Simulation summary

| Compound | System | Theory | Remark | ⁷¹Ga C_Q [MHz] |
|---|---|---|---|---|
| InGaZnO4 in a low-density amorphous state at 4.75 g/cm³ | Ga atom (bonded to 4 O; 3.10 Å from the defect) at interstitial H (charge -1; as H on metal; nearest metals In at 1.9 Å, Zn at 1.9 Å, In at 2.3 Å, Ga at 3.1 Å and In at 3.3 Å) | HSE06 on r2SCAN geometries | such values missed their lab check; a learned potential made the glass; usually not the lowest form at this charge; includes a lasting rearrangement of the glass | 24.0 |